## hydroxylated α-cristobalite SiO2(101) (single silanols, 4.9 OH/nm²), C atom (bonded to 2 H, and to O and Si of the surface) of intact adsorbed CH2, θ = 0.61 nm⁻²
r2SCAN ΔSCF on r2SCAN+rVV10 geometries results
remark: its lab check passed, but had no case like this; at best metastable, as a reacted form is lower
core-level C 1s binding energy (from the vacuum level of the adsorbate-free surface, calibrated to one measured line): 291.32 eV